First-principles data

| Compound | Symmetry | Case | Theory | Lowest zone-center optical phonon frequency (negative if imaginary) [cm⁻¹] |
|---|---|---|---|---|
| PbS<sub>2</sub> | Pnnm, #58 | - | PBEsol | -47.24 |
| tetragonal rutile SnO<sub>2</sub> | - | uniaxial strain ∥ [110]: -0.8% | AM05 | 105.9 |
| NiCd<sub>5</sub>O<sub>6</sub> | C2/m, #12 | - | r2SCAN | 96.92 |
| Ag<sub>4</sub>BaSb<sub>2</sub> | R-3m, #166 | - | HSE06 | 39.59 |